Simulation summary

Compound & Symmetry & System & Theory & Calculated minimum vertical band gap [eV] \\
\hline
Pb$_4$Sb$_2$S$_5$Te$_2$ & R$\bar{3}$m, rhombohedral & -2.4% uniaxial strain along [1-100] & DFT-LDA & 0.158 \\
SnZnO2 & P4mm & at 6 GPa & GLLB-SC & 2.339 \\
ordered Mg$_{0.75}$Zn$_{0.25}$Te$_{0.875}$Se$_{0.125}$ & Imm2, orthorhombic & -1.5% biaxial strain in the (001) plane & HSE06@PBE & 1.090 \\
lead tetrafluoride & - & nanosheet & PBE0 & 5.615 \\